DFT results

We ran PET-MAD-S 1.6 (machine-learned potential) on Cs2WOBr3Cl2 (Fmm2) and found that its Hill-averaged shear modulus GH is 6.02 GPa, its Hill Young's modulus EH is 15.08 GPa, its maximum zone-centre phonon frequency ω_max of the modelled cell is 990.5 cm⁻¹, its enthalpy of mixing ΔH_mix from the I4mm end members Cs2WOBr5 and Cs2WOCl5 is 3.513 meV atom⁻¹, its VRH Poisson's ratio is 0.252 and its longitudinal wave speed cL in a polycrystal is 2.030 km/s.
We ran MEAM (force field) on TiNi2 (P6_3/mmc) and found that its Hill-averaged shear modulus GH is 70.00 GPa, its Hill Young's modulus EH is 183.0 GPa, its C11 is 264.6 GPa, its C12 is 110.1 GPa, its C13 is 102.0 GPa and its C33 is 266.4 GPa.
When InAl2NP2 (Imm2) is calculated with SevenNet-0 (machine-learned potential), the Hill-averaged shear modulus GH is 31.88 GPa, the Hill Young's modulus EH is 85.37 GPa, the VRH Poisson's ratio is 0.339, the Vickers hardness predicted by an empirical model is 4.813 GPa, the longitudinal wave speed cL in a polycrystal is 6.019 km/s and the polycrystalline shear wave velocity is 2.970 km/s.
When Mg3La3PdAu2 (P-62m) is calculated with MACE-MPA-0 (machine-learned potential), the Hill-averaged shear modulus GH is 21.16 GPa, the Hill Young's modulus EH is 56.71 GPa, the C11 is 82.62 GPa, the C12 is 35.93 GPa, the C13 is 55.36 GPa and the C33 is 75.37 GPa.
We ran GFN1-xTB (tight binding) on ordered Hf0.125Ti0.875N (C2/m) and found that its Hill-averaged shear modulus GH is 108.1 GPa, its Hill Young's modulus EH is 279.8 GPa and its VRH Poisson's ratio is 0.294.
When RbGaSbH (P3m1) is calculated with PET-OMAD-S (machine-learned potential), the Hill-averaged shear modulus GH is 15.77 GPa, the Hill Young's modulus EH is 39.51 GPa, the C11 is 64.94 GPa, the C12 is 19.99 GPa, the C13 is 14.52 GPa and the C33 is 30.31 GPa.
We ran rVV10 on BiSbSeTe2 (R-3m) and found that its Hill-averaged shear modulus GH is 20.23 GPa, its Hill Young's modulus EH is 50.94 GPa, its C11 is 74.23 GPa, its C12 is 20.17 GPa, its C13 is 23.83 GPa and its C33 is 42.36 GPa.
When Hg2Zn2S3Te (P3m1) is calculated with DFT (PBEsol), the Hill-averaged shear modulus GH is 16.79 GPa, the Hill Young's modulus EH is 45.92 GPa, the C11 is 77.50 GPa, the C12 is 45.40 GPa, the C13 is 42.98 GPa and the C33 is 108.7 GPa.
When Sc4TaS2 (Cmcm) is calculated with PET-MAD-S 1.6 (machine-learned potential), the Hill-averaged shear modulus GH is 47.77 GPa, the Hill Young's modulus EH is 120.0 GPa, the maximum zone-centre phonon frequency ω_max of the modelled cell is 350.9 cm⁻¹, the VRH Poisson's ratio is 0.256, the longitudinal wave speed cL in a polycrystal is 5.405 km/s and the polycrystalline shear wave velocity is 3.096 km/s.
We ran PET-MAD-S 1.6 (machine-learned potential) on ordered Hf2In0.5Ga0.5N (P-6m2) and found that its Hill-averaged shear modulus GH is 93.80 GPa, its Hill Young's modulus EH is 229.1 GPa, its C11 is 263.8 GPa, its C12 is 63.18 GPa, its C13 is 87.02 GPa and its C33 is 231.2 GPa.
We ran PET-MAD-S 1.6 (machine-learned potential) on Tl5BiTe4 (C2/m) and found that its Hill-averaged shear modulus GH is 6.04 GPa, its Hill Young's modulus EH is 16.51 GPa, its VRH Poisson's ratio is 0.366, its longitudinal wave speed cL in a polycrystal is 1.914 km/s, its polycrystalline shear wave velocity is 0.879 km/s and its ΘD (elastic) is 88.52 K.
We ran DFT (PBEsol) on Ba2AuO2Cl (R-3m) and found that its Hill-averaged shear modulus GH is 14.15 GPa, its Hill Young's modulus EH is 38.58 GPa, its C11 is 73.91 GPa, its C12 is 43.00 GPa, its C13 is 32.36 GPa and its C33 is 63.57 GPa.
When Nb4NiInC2 (P-6m2) is calculated with MACE-MPA-0 (machine-learned potential), the Hill-averaged shear modulus GH is 57.64 GPa, the Hill Young's modulus EH is 154.9 GPa, the C11 is 251.9 GPa, the C12 is 115.7 GPa, the C13 is 126.5 GPa and the C33 is 243.5 GPa.
We ran SevenNet-l3i5 (machine-learned potential) on Zr4PtIn2Ga (I4/mmm) (remark: doubtful: it relaxed to a cell whose proportions differ from the given one's by over 8%) and found that its Hill-averaged shear modulus GH is 21.84 GPa, its Hill Young's modulus EH is 61.54 GPa, its maximum zone-centre phonon frequency ω_max of the modelled cell is 188.0 cm⁻¹, its enthalpy of mixing ΔH_mix from the P4/mmm end members Zr4PtIn3 and Zr4PtGa3 is 14.66 meV atom⁻¹, its VRH Poisson's ratio is 0.409 and its longitudinal wave speed cL in a polycrystal is 4.038 km/s.
We ran MACE-MPA-0 (machine-learned potential) on Mo2Rh4CoNi (Ima2) and found that its Hill-averaged shear modulus GH is 128.7 GPa, its Hill Young's modulus EH is 334.3 GPa, its maximum zone-centre phonon frequency ω_max of the modelled cell is 239.1 cm⁻¹, its enthalpy of mixing ΔH_mix from the Amm2 end members MoRh2Co and MoRh2Ni is -2.857 meV atom⁻¹, its VRH Poisson's ratio is 0.299 and its longitudinal wave speed cL in a polycrystal is 6.389 km/s.
We ran rVV10 on PbMnBr4 (P2/m) and found that its Hill-averaged shear modulus GH is 9.51 GPa, its Hill Young's modulus EH is 24.72 GPa, its largest on-site spin moment is 4.531 μB and its VRH Poisson's ratio is 0.300.
When TaNi3Pd3Al (Fmm2) is calculated with PET-OMat-S (machine-learned potential), the Hill-averaged shear modulus GH is 80.12 GPa, the Hill Young's modulus EH is 210.3 GPa, the maximum zone-centre phonon frequency ω_max of the modelled cell is 269.9 cm⁻¹, the enthalpy of mixing ΔH_mix from the P4/mmm end members TaPd6Al and TaNi6Al is 50.16 meV atom⁻¹, the VRH Poisson's ratio is 0.312 and the longitudinal wave speed cL in a polycrystal is 5.226 km/s.
When ordered CdSn0.5Ge0.5P0.5Sb1.5 (P1) is calculated with r2SCAN meta-GGA, the Hill-averaged shear modulus GH is 23.54 GPa, the Hill Young's modulus EH is 60.88 GPa, the enthalpy of mixing ΔH_mix from the C2 end members Cd2Sn2PSb3 and Cd2Ge2PSb3 is 3.283 meV atom⁻¹, the VRH Poisson's ratio is 0.293, the longitudinal wave speed cL in a polycrystal is 3.828 km/s and the polycrystalline shear wave velocity is 2.070 km/s.
When Cu2InGaSe4 (I-4) is calculated with DFT (PBEsol), the Hill-averaged shear modulus GH is 9.77 GPa, the Hill Young's modulus EH is 25.95 GPa, the enthalpy of mixing ΔH_mix from the I-42m end members CuInSe2 and CuGaSe2 is -4.005 meV atom⁻¹ and the VRH Poisson's ratio is 0.328.
We ran MACE-MPA-0 (machine-learned potential) on Ti2Nb2CN3 (P4/mmm) and found that its Hill-averaged shear modulus GH is 128.1 GPa, its Hill Young's modulus EH is 333.3 GPa, its C11 is 457.9 GPa, its C12 is 279.9 GPa, its C13 is 123.4 GPa and its C33 is 545.2 GPa.
We ran SevenNet-0 (machine-learned potential) on La2Zr2O5Te2 (I4/mmm) and found that its Hill-averaged shear modulus GH is 32.45 GPa, its Hill Young's modulus EH is 84.78 GPa, its C11 is 154.6 GPa, its C12 is 54.29 GPa, its C13 is 51.47 GPa and its C33 is 75.67 GPa.
We ran PET-MAD-S 1.6 (machine-learned potential) on Pd3Au4Cu (C2/m) and found that its Hill-averaged shear modulus GH is 35.93 GPa, its Hill Young's modulus EH is 99.11 GPa, its VRH Poisson's ratio is 0.379, its longitudinal wave speed cL in a polycrystal is 3.483 km/s, its polycrystalline shear wave velocity is 1.536 km/s and its ΘD (elastic) is 205.0 K.
We ran PET-OMat-S (machine-learned potential) on CaYPt4In2 (P-6m2) and found that its Hill-averaged shear modulus GH is 32.75 GPa, its Hill Young's modulus EH is 88.09 GPa, its C11 is 157.3 GPa, its C12 is 98.16 GPa, its C13 is 59.05 GPa and its C33 is 124.2 GPa.
We ran MACE-MPA-0 (machine-learned potential) on BaTa2O6 (C2/m) and found that its Hill-averaged shear modulus GH is 43.86 GPa, its Hill Young's modulus EH is 112.5 GPa, its VRH Poisson's ratio is 0.282, its longitudinal wave speed cL in a polycrystal is 4.612 km/s, its polycrystalline shear wave velocity is 2.539 km/s and its ΘD (elastic) is 333.4 K.
When MgYbGa4 (P-6m2) is calculated with SevenNet-0 (machine-learned potential), the Hill-averaged shear modulus GH is 12.67 GPa, the Hill Young's modulus EH is 35.01 GPa, the C11 is 70.39 GPa, the C12 is 51.43 GPa, the C13 is 38.29 GPa and the C33 is 56.11 GPa.
We ran MACE-MPA-0 (machine-learned potential) on La3YLu4O12 (Pm) and found that its Hill-averaged shear modulus GH is 68.36 GPa, its Hill Young's modulus EH is 177.0 GPa, its maximum zone-centre phonon frequency ω_max of the modelled cell is 604.1 cm⁻¹, its enthalpy of mixing ΔH_mix from the Pnma end members LaLuO3 and YLuO3 is 4.946 meV atom⁻¹, its VRH Poisson's ratio is 0.295 and its longitudinal wave speed cL in a polycrystal is 5.393 km/s.
When BeZn2Te2Se (Cm) is calculated with PET-OMAD-S+D3(BJ) (machine-learned potential), the Hill-averaged shear modulus GH is 28.30 GPa, the Hill Young's modulus EH is 73.49 GPa, the maximum zone-centre phonon frequency ω_max of the modelled cell is 493.2 cm⁻¹, the enthalpy of mixing ΔH_mix from the P3m1 end members BeZn2Te3 and BeZn2Se3 is 30.58 meV atom⁻¹, the VRH Poisson's ratio is 0.298 and the longitudinal wave speed cL in a polycrystal is 4.183 km/s.
We ran PET-OMat-S (machine-learned potential) on SrCa2Zn2Ga7 (R-3m) and found that its Hill-averaged shear modulus GH is 28.33 GPa, its Hill Young's modulus EH is 70.31 GPa, its C11 is 86.38 GPa, its C12 is 18.47 GPa, its C13 is 27.23 GPa and its C33 is 89.31 GPa.
We ran PET-OMat-S (machine-learned potential) on Ti3MnO8 (Cm) and found that its Hill-averaged shear modulus GH is 63.59 GPa, its Hill Young's modulus EH is 169.5 GPa, its maximum zone-centre phonon frequency ω_max of the modelled cell is 833.2 cm⁻¹, its VRH Poisson's ratio is 0.333, its longitudinal wave speed cL in a polycrystal is 8.209 km/s and its polycrystalline shear wave velocity is 4.109 km/s.
When Fe7Co (I4/mmm) is calculated with MEAM (force field), the Hill-averaged shear modulus GH is 82.13 GPa, the Hill Young's modulus EH is 214.7 GPa, the C11 is 332.1 GPa, the C12 is 69.31 GPa, the C13 is 152.6 GPa and the C33 is 252.2 GPa.
When GeSb4Se4 (P-3m1) is calculated with DFT-LDA, the Hill-averaged shear modulus GH is 32.31 GPa, the Hill Young's modulus EH is 79.90 GPa, the C11 is 108.3 GPa, the C12 is 28.45 GPa and the C13 is 34.24 GPa.
When V7Co6 (R-3m) is calculated with MEAM (force field), the Hill-averaged shear modulus GH is 69.52 GPa, the Hill Young's modulus EH is 183.3 GPa, the C11 is 295.7 GPa, the C12 is 148.1 GPa, the C13 is 100.0 GPa and the C33 is 244.1 GPa.